DFT results

Zr$_3$ON [R$\bar{3}$] by SevenNet-l3i5 (machine-learned potential) → C$_{44}$ 75.22 GPa, Poisson's ratio (Voigt–Reuss–Hill average) 0.347, isotropic aggregate V$_P$ 6.673 km/s, polycrystalline shear wave velocity 3.226 km/s, Debye temperature derived from elastic moduli 444.3 K